HSE12s gives ZrSc2N3 [#71] (-0.5% uniaxial strain along [010]) a volume of 11.4 Å3/atom.